DFT results

| Compound | Symmetry | Method | Enthalpy of formation [eV/atom] |
|---|---|---|---|
| Ti5CuSb3 | #193 | r2SCAN | -0.55 |
| CdInSnBr5 | #15 | r2SCAN+rVV10 | -0.81 |
| SmTbS3 | Pnma | r2SCAN | -2.41 |
| C18H6S3 | #4 | r2SCAN+rVV10 | 0.13 |
| Zr3Ru | #63 | r2SCAN | -0.28 |
| Ag4TeS4 | #87 | r2SCAN | -0.01 |
| Rb3ThPu2S6 | #12 | r2SCAN+rVV10 | -1.98 |
| ZnMnPa2O8 | #5 | r2SCAN | -2.97 |
| ScPd5Ag2 | #139 | r2SCAN | -0.47 |
| KCeTe2 | #166 | r2SCAN+rVV10 | -1.67 |
| WP4O12 | #12 | r2SCAN+U | -2.24 |
| PbCdSnCl6 | #102 | r2SCAN+rVV10 | -1.30 |
| Sc5Mg4Zr | #123 | r2SCAN | -0.02 |
| Pd8CuAl2 | C2/m | r2SCAN | -0.48 |
| Li2SrHgF8 | #2 | r2SCAN | -2.50 |
| Ba2ScHO3 | I4mm | r2SCAN | -2.80 |